Formula	Space group	Method	Reflectance (450 nm) [%]	Reflectance (550 nm) [%]	Reflectance (633 nm) [%]	Reflectance (650 nm) [%]
VCrMnAl	F-43m	DFT-r2SCAN	53	47	48	50
Sr2AuIn7	No. 99	DFT-r2SCAN	63	62	61	61